Computed values

Q: What does HSE06 give for Ni-site Cr in B2NiO6V (space group R-3) (1 out of 4) (remark: not the ground state)?
A: The net spin moment of the cell is 14 μB and the largest spin moment on one atom is 2.644 μB.

Q: What does HISS give for Sc substituting for Ge in GeS2 (space group P42/nmc) (1 in 8) (remark: doubtful)?
A: The net spin moment of the cell is 1 μB.

Q: What does r²SCAN+rVV10 give for a neutral Mg interstitial in Mg6NiO8 (space group Fm-3m) (30-atom cell)?
A: The net spin moment of the cell is 2 μB and the largest spin moment on one atom is 0.908 μB.

Q: What does TM give for a neutral Hg vacancy (site 3 of 3) in Cd2Hg5Te7 (space group I-4m2) (28 atoms/cell) (remark: doubtful)?
A: The net spin moment of the cell is 0.307 μB and the largest spin moment on one atom is 0.035 μB.

Q: What does r2SCAN give for Se-site P (site 2 of 5) in Cd7Se5Te3Zn (space group Pm) (1 out of 10) (remark: doubtful: the moment doesn't fit the electron count, so bands are partly filled on this k-mesh)?
A: The net spin moment of the cell is 0.552 μB and the largest spin moment on one atom is 0.157 μB.

Task: estimate the r2SCAN result for a neutral Ti-on-Be antisite in BeTi (space group Pm-3m) (64-atom cell) (remark: doubtful: the moment doesn't fit the electron count, so bands are partly filled on this k-mesh).
Answer: net spin moment of the cell 3.327 μB and largest spin moment on one atom 1.369 μB

Task: estimate the PBEsol result for In-site Pb in In2P2Ra (space group P63/mmc) (1 out of 12) (remark: doubtful).
Answer: net spin moment of the cell 0.334 μB and largest spin moment on one atom 0.037 μB

Task: estimate the TASK result for N-site C (site 4 of 4) in ordered Ga0.75Al0.25N (space group R3m) (1 out of 16).
Answer: net spin moment of the cell 0.995 μB and largest spin moment on one atom 0.312 μB

Q: What does r²SCAN+rVV10 give for Au substituting for Mg in Mg2SnGeN4 (space group Pmn21) (1 in 8)?
A: The net spin moment of the cell is 1 μB and the largest spin moment on one atom is 0.309 μB.

Q: What does r²SCAN+D3(BJ) give for a neutral Cs interstitial in Cs3F7Ge (space group P4/mbm) (44 atoms/cell)?
A: The net spin moment of the cell is 1 μB and the largest spin moment on one atom is 0.213 μB.

Q: What does r2SCAN give for a neutral Ga vacancy in Cl2CuGaI2 (space group P1) (36 atoms/cell)?
A: The net spin moment of the cell is 1 μB and the largest spin moment on one atom is 0.300 μB.

Q: What does N12 give for O-site P (next to 1 Ga and 2 Ge) in alpha-Ga4GeO8 (1 out of 24)?
A: The net spin moment of the cell is 1 μB and the largest spin moment on one atom is 0.368 μB.